The band of the bend of OH bonded to Si (mixed with the antisymmetric Al-O stretch of OH bonded to Al; the lower in wavenumber of 2 such; one mode per cell) at the reacting site before the step Al-O-H* + Hf(NMe2)4 → Al-O-Hf(NMe2)3* + HNMe2 (earlier: AlMe3 monomer binds at O-H and loses Me as CH4, then H2O replaces the grafted group's Me with OH, releasing CH4 (twice)) on α-cristobalite SiO2(101) with 4.9 single silanols per nm² (1.6 nm² cell) was studied in r2SCAN+rVV10 (remark: not checked against measurements; less sure, as it couples to atoms that were held), where its I_IR per cell (E ⊥ surface) equals 25 km/mol.